First-principles data

r2SCAN + SOC run on Ba2SrBi2 in Cmc21 (remark: The undoped crystal's own electrons and holes change the coefficient by 10 μV/K or more up to 10¹⁹ per cm³ at 900 K, and the second set's often at heavier doping and lower temperature too. Those values hang on the gap, and on giving electrons and holes the same relaxation time. r2SCAN usually makes a gap too narrow. HSE06 gives these bands a gap of 0.88 eV) finished: thermopower S (undoped, c direction, 600 K) = -68 μV/K